DFT results

L21 MnRh2Sn; r2SCAN + SOC; spin magnetisation: 0.95 T; vs experimental value: saturation moment per atom 0.775 μB (Heusler, 5 K)
CrGaIrMn in #216; r2SCAN + SOC; spin magnetisation: 0.22 T
Fe4ScZn in #216; r2SCAN + SOC; spin magnetisation: 1.26 T
CuMn4NiSe8 in #216; r2SCAN + SOC; spin magnetisation: 0.54 T
GaMn2Se4 in #227; r2SCAN + SOC; spin magnetisation: 0.67 T
BCo3Sc in #221; r2SCAN + SOC; spin magnetisation: 0.07 T